First-principles data

Cl-terminated Si(100)-(2×1), one Cl per dimer atom, etch step (*Si)2GeCl2 → the surface without it + GeCl2(g) (GeCl2 leaving; once the site has reacted with 1 Cl2; Ge in place of the reacting Si atom), 1.18 nm^2 surface supercell / RPBE//r2SCAN+rVV10 (remark: not checked against measurements; includes the strain of a crowded layer) / energy of reaction to the adsorbed products, desorption energy not included: -0.43 eV
CH₃CC(ads) → CH₂CC(ads) + H(ads) on the Ru(0001) surface / rev-vdW-DF2 (remark: not checked against measurements) / reaction energy for separately adsorbed reactants and products: 0.14 eV
reaction Ti(CH3CH(CH3)O)* → Ti* + CH3CH(CH3)O* on Si-terminated C49-TiSi2(021) (axes a < c < b) / optB88-vdW//rev-vdW-DF2 (remark: this method puts whole depositions too far uphill) / reaction energy for separately adsorbed reactants and products: 0.47 eV
AlHCl(ads) → AlH(ads) + Cl(ads) on the Ni(111) surface / r2SCAN+rVV10//rev-vdW-DF2 (remark: this method puts whole depositions too far uphill) / reaction energy for separately adsorbed reactants and products: -0.28 eV
splitting of chemisorbed CH₃C into adsorbed CH₂C and a hydrogen adatom on Al-terminated Al₃Ta(110) / optB88-vdW//rev-vdW-DF2 (remark: not checked against measurements) / reaction energy for separately adsorbed reactants and products: 0.54 eV
splitting of chemisorbed (CH₃)₃CNH into adsorbed (CH₃)₃CN and a hydrogen adatom on Si-terminated TaSi₂(101̄2) / rev-vdW-DF2 (remark: not checked against measurements) / reaction energy for separately adsorbed reactants and products: 0.06 eV
the reaction Al(CH3)3* + RhCl3* → Al(CH3)3Cl* + RhCl2* on Rh(111) / r2SCAN+rVV10//rev-vdW-DF2 (remark: this method puts whole depositions too far uphill; a pose with a barely broken bond is lower; the slab's lower magnetic state isn't used) / reaction energy for separately adsorbed reactants and products: 1.14 eV
a-Si₃N₄ surface bearing 4.3 NH₂ groups and 4.3 NH groups per nm², reaction N-H* + HfCp(NMe2)3 → N-Hf(C5H5)(NMe2)2* + HNMe2 (HfCp(NMe2)3 = (cyclopentadienyl)tris(dimethylamido)hafnium) at a full inhibitor layer of hexafluoroacetylacetone (enol) (bound by Hhfac + NH2* → C5HO2F6* + NH3; 1.7 per nm²), simulation cell cross-section 1.16 nm² / r2SCAN+rVV10 (remark: not checked against measurements; a spectator ligand has slipped on or left its metal; its edge-sharing tetrahedra may be unusually reactive; one patch of a glass that a learned potential made; the slab has a lower form) / reaction energy to the adsorbed products, relative to the separated reactants: 1.16 eV
reaction SiBr2I* → SiBr2* + I* on Si-terminated ZrSi2(021) (axes c < a < b) / r2SCAN+rVV10//rev-vdW-DF2 (remark: not checked against measurements) / reaction energy for separately adsorbed reactants and products: -1.04 eV
isomerization of cyclic CCHCHCHCH(ads) to CHCHCHCHC(ads) over Al/Rh-terminated RhAl (110) / r2SCAN+rVV10//rev-vdW-DF2 (remark: not checked against measurements) / reaction energy for separately adsorbed reactants and products: 0.47 eV
the reaction CH3CCH* → CH3CC* + H* on Si-terminated NiSi2(111) / RPBE//rev-vdW-DF2 (remark: not checked against measurements) / reaction energy for separately adsorbed reactants and products: 0.59 eV
(0001) surface of wurtzite CoO bearing 5.7 bridging OH groups per square nanometre, representing cobalt native oxide, reaction [C6H6N]* + Hf(NMe2)4 → NMe2* + [C6H6N]Hf(NMe2)3 (Hf(NMe2)4 = tetrakis(dimethylamido)hafnium) at a full inhibitor layer of aniline (bound by aniline + OH* → C6H6N* + H2O; 3.6 per nm²), less one molecule per cell,, simulation cell cross-section 1.40 nm² / optB88-vdW//r2SCAN+rVV10 (remark: not checked against measurements; this method nearly closes the oxide's gap) / reaction energy from the separated reactants to the separated products: 0.27 eV
otherwise H-covered 4H-SiC(000-1), reaction SiH2(g) → SiH2* (addition to dangling bonds; the Si atom bridges the two sites) at two neighbouring top atoms (bare C and bare C), 0.98 nm² cell / r2SCAN+rVV10 (remark: not checked against measurements; a structure isn't fully relaxed) / E(product) − E(separated reactants): -5.15 eV
bare NiAl(110), reaction Hf(NMe2)4 → C8H23HfN4* + H* (by C-H scission; Hf(NMe2)4 = tetrakis(dimethylamido)hafnium), 0.92 nm² cell / r2SCAN+rVV10 (remark: not checked against measurements) / ΔE_rxn (separated reactants → adsorbed products, surface annealed): -2.27 eV
Hf₂Si₂O₅N₂ (amorphous), reaction Hf-N + H2O → Hf-OH + H-N of one molecule with one Hf-N bond, attack on Hf bonded to 3 O and 2 N at one representative 2.12 Å bond, leaving N bonded to 1 Si and 2 Hf, its other bonds at 99° and 135° to the attacked one / PBE0-D3(BJ) on r2SCAN+rVV10 geometries (remark: the same calculation in r2SCAN+rVV10 missed its lab check on reaction energies; a learned potential made the glass; other bonds change too; the search is unsure in glasses with a metal; the attacked bond doesn't fully break) / ΔEr with respect to the isolated gas molecule and the empty glass host (exothermic if < 0): 0.28 eV
bare (110) face of tungsten, reaction AlMe3 → AlMe2* + Me* (AlMe3 = trimethylaluminium) at a full inhibitor layer of acetic acid (bound by AcOH → C2H3O2* + ½ H2; 7.4 per nm²), less one molecule per cell,, simulation cell cross-section 1.48 nm² / rev-vdW-DF2//r2SCAN+rVV10 (remark: not checked against measurements; the inhibitors move aside, over an unknown barrier) / reaction energy to the adsorbed products, relative to the separated reactants: 1.13 eV
reaction Al(N(CH3)2)(Me-amd)* → Al(Me-amd)* + N(CH3)2* on Al-terminated θ-CuAl2(001), Me-amd: N,N'-dimethylacetamidinate / rev-vdW-DF2 (remark: this method puts whole depositions too far uphill) / reaction energy for separately adsorbed reactants and products: 0.12 eV
otherwise clean GaAs(110) surface, reaction AsH2* → AsH* + H* (decomposition of an adsorbed fragment; the group's H moves to a surface As atom that is three or more bonds from its site, and its As atom bonds to a surface As atom that is three or more bonds from its site) at two bonded surface atoms (Ga-AsH2 and As-H), periodic surface cell, 1.35 nm² / RPBE//r2SCAN+rVV10 (remark: not checked against measurements) / reaction energy: 1.50 eV / ΔEr to the product at the lowest-energy site found: 0.87 eV
hydrogen abstraction from NH₃* by acac*, yielding NH₂* and Hacac*, on Ir(111), Hacac: acetylacetone (enol), acac: acetylacetonate / optB88-vdW//rev-vdW-DF2 (remark: not checked against measurements) / reaction energy for separately adsorbed reactants and products: 0.45 eV
clean (100)-oriented TiN surface, reaction [C4H9S]* + MoOF4 → F* + [C4H9S]MoOF3* at a full inhibitor layer of butanethiol (bound by BuSH → C4H9S* + ½ H2; 5.6 per nm²), less one molecule per cell,, simulation cell cross-section 1.78 nm² / optB88-vdW//r2SCAN+rVV10 (remark: not checked against measurements; in the adsorbed product the ligand only bridges to the surface; the reference layer relaxed to a lower form) / reaction energy to the adsorbed products, relative to the separated reactants: -1.69 eV
the reaction Mo((CH3)3CN)(NH)* → Mo((CH3)3CN)N* + H* on Mo/N-terminated β-Mo2N(001) / optB88-vdW//rev-vdW-DF2 (remark: this method puts whole depositions too far uphill; the program warned about an electronic state) / reaction energy for separately adsorbed reactants and products: 0.51 eV
a-TiO₂ with a surface OH coverage of 4.1 per nm², reaction O-H* + Ru(EtCp)2 → O-Ru(EtCp)* + EtCpH (Ru(EtCp)2 = bis(ethylcyclopentadienyl)ruthenium) at a full inhibitor layer of ethanol (bound by EtOH + OH* → C2H5O* + H2O; 4.1 per nm²), less one molecule per cell,, simulation cell cross-section 1.46 nm² / rev-vdW-DF2//r2SCAN+rVV10 (remark: not checked against measurements; one patch of a glass that a learned potential made) / reaction energy to the adsorbed products, relative to the separated reactants: 0.67 eV
OH-terminated amorphous InGaZnO₄ (6.9 OH/nm²), reaction O-H* + O-Zr(NEtMe)3* → (O)2Zr(NEtMe)2* + HNEtMe (later ligand exchange; following O-H* + Zr(NEtMe)4 → O-Zr(NEtMe)3* + HNEtMe; the grafted Zr is bonded to one O and one OH of the surface), periodic surface cell, 1.16 nm² / rev-vdW-DF2//r2SCAN+rVV10 (remark: not checked against measurements; may be largely strain; one patch of a glass that a learned potential made; other bonds change too) / net reaction energy to the desorbed, separated products: -0.21 eV / E_rxn, adsorbed final state, no desorption: -1.10 eV / ΔE_des of the gaseous product: 0.88 eV
the reaction N(CH3)2* → CH3NCH2* + H* on N-terminated ε-TaN(10-11) / rev-vdW-DF2 (remark: not checked against measurements) / reaction energy for separately adsorbed reactants and products: -1.17 eV
bare Cu(111), reaction Co(CO)3(NO) → O* + C3CoNO3*, 0.88 nm² cell / rev-vdW-DF2//r2SCAN+rVV10 (remark: not checked against measurements) / ΔE_rxn (separated reactants → adsorbed products, surface annealed): -1.19 eV
the reaction SiCl2N(CH3)2* → N(CH3)2* + SiCl2* on Si-terminated CoSi2(111) / RPBE//rev-vdW-DF2 (remark: not checked against measurements) / reaction energy for separately adsorbed reactants and products: 0.32 eV
AlH₃Cl* + TiCl₃* -> TiHCl₃* + AlH₂Cl* on γ-TiAl(110) with Al termination / rev-vdW-DF2 (remark: this method puts whole depositions too far uphill; a bond is so stretched that an adsorbate may be little more than its pieces) / reaction energy for separately adsorbed reactants and products: -0.28 eV
a-SiO₂ with a surface OH coverage of 4.1 per nm², reaction [CHO2]* + Ru(EtCp)2 → EtCp* + [CHO2]Ru(EtCp) (Ru(EtCp)2 = bis(ethylcyclopentadienyl)ruthenium) at a full inhibitor layer of HCOOH (bound by HCOOH + OH* → CHO2* + H2O; 4.1 per nm²), simulation cell cross-section 1.45 nm² / HSE06-D3(BJ)//r2SCAN+rVV10 (remark: not checked against measurements; one patch of a glass that a learned potential made; the slab has a lower form) / reaction energy to the adsorbed products, relative to the separated reactants: 1.62 eV / reaction energy from the separated reactants to the separated products: 2.54 eV
porous carbon-doped oxide (SiCOH) with a methyl-to-silicon ratio of 2:3 (Si₂₇C₁₈O₄₅H₅₄ supercell), reaction Si-O + HF → Si-F + H-O of one molecule with one Si-O bond, a single typical 1.62 Å bond between the attacked Si (bound to 3 O, 1 C) and the leaving O (bound to 2 Si, bond angle 139°) / r2SCAN on r2SCAN+rVV10 geometries (remark: the same calculation in r2SCAN+rVV10 missed its lab check on reaction energies; the glass is a bond-switching model) / ΔEr with respect to the isolated gas molecule and the empty glass host (exothermic if < 0): -0.26 eV
a-HfO₂ with a surface OH coverage of 6.7 per nm², reaction [C5H7O2]* + Ru(tmm)(CO)3 → [C5H7O2]Ru(tmm)(CO)2* + CO (Ru(tmm)(CO)3 = tricarbonyl(trimethylenemethane)ruthenium) at a full inhibitor layer of acetylacetone (enol) (bound by Hacac + OH* → C5H7O2* + H2O; 3.3 per nm²), less one molecule per cell,, simulation cell cross-section 1.19 nm² / optB88-vdW//r2SCAN+rVV10 (remark: not checked against measurements; one patch of a glass that a learned potential made) / reaction energy to the adsorbed products, relative to the separated reactants: 0.63 eV / reaction energy from the separated reactants to the separated products: 0.83 eV
the reaction Al(CH3CH(CH2)CH3)3Cl* → Al(CH3CH(CH2)CH3)3* + Cl* on Al/Ir-terminated IrAl(110) / r2SCAN+rVV10//rev-vdW-DF2 (remark: this method puts whole depositions too far uphill; a bond is so stretched that an adsorbate may be little more than its pieces) / reaction energy for separately adsorbed reactants and products: -0.25 eV
hydroxylated monoclinic ZrO2(-111), with 4.5 bridging OH per nm², reaction O-H* + Ru(PhEt)(Et-chd) → O-Ru(PhEt)(Et-chd·H)* (Ru(PhEt)(Et-chd) = (1-ethyl-1,4-cyclohexadiene)(ethylbenzene)ruthenium), 1.33 nm² cell / rev-vdW-DF2//r2SCAN+rVV10 (remark: not checked against measurements) / reaction energy to the adsorbed products, relative to the separated reactants: -0.07 eV